Simulation summary

According to PBEsol, the band of the O-H stretch of OH bonded to Ga and In (one mode per cell) at the reacting site before the step O-H* + ZnEt2 → O-ZnEt* + C2H6 on amorphous InGaZnO4 surface model (OH coverage = 6.9 nm⁻²) (1.2 nm² supercell) (remark: such values missed their lab check in r2SCAN+rVV10; one small patch, and a learned potential made the glass) has a harmonic wavenumber of 3700 cm-1. According to r²SCAN ΔSCF, a phosphorus–gallium divacancy (VP–VGa) in 3C-GaP (charge 0, atom: P with 4 Ga at 2.31 to 2.41 Å, 3.9 Å from the defect) (remark: such values missed their lab check, which had only other elements; one k-point can split like atoms by about 0.3 eV) has a core-level P 2p binding-energy shift (relative to the perfect crystal) of 0.37 eV, an initial-state part of the P 2p shift (relative to the perfect crystal) of 0.40 eV and a final-state (screening) part of the P 2p shift (relative to the perfect crystal) of -0.03 eV. At the r²SCAN-D4/SMD//B3LYP-D4 level, the reaction of Si(OH)F2-OH with the H2PO4⁻ ion in water that breaks the Si-O bond (3 added explicit waters, c(etchant) = 1 mol/L, along the associative path) (remark: this method missed its lab check) shows a Gibbs energy of the reactant complex relative to the separated reactants (25 °C) of -19.4 kJ/mol, a Gibbs energy of the first transition state relative to the separated reactants (Si-O forms, 25 °C) of 3.1 kJ/mol, a Gibbs energy of the first intermediate relative to the separated reactants (adduct, 25 °C) of -10.7 kJ/mol, a Gibbs energy of the second transition state relative to the separated reactants (H transfer, 25 °C) of 10.3 kJ/mol, a Gibbs energy of the second intermediate relative to the separated reactants (adduct, 25 °C) of 13.3 kJ/mol and a Gibbs energy of the third transition state relative to the separated reactants (Si-O breaks, 25 °C) of 22.7 kJ/mol. According to r²SCAN with a full core hole, an O atom (neighbours In at 2.09 Å (which has 5 O), In at 2.11 Å (6 O), In at 2.18 Å (5 O)) in amorphous In-Ga-Zn oxide (In:Ga:Zn = 1:1:2) (defect-free, quenched sample 7, rearranged to a lower form, 1 eV broadening, energy scale calibrated to ZnO's measured peak) (remark: such values missed their lab check; a learned potential made the glass) has an onset of the O K-edge absorption (where the cross-section reaches 0.25 Mb) of 531.00 eV, a centroid of the O K-edge absorption (over 528 to 548 eV) of 538.26 eV, a peak energy of the O K-edge absorption (1st of 4 peaks) of 532.5 eV, a peak energy of the O K-edge absorption (2nd of 4 peaks) of 536.4 eV, a peak energy of the O K-edge absorption (3rd of 4 peaks) of 539.7 eV and a peak energy of the O K-edge absorption (4th of 4 peaks) of 541.4 eV.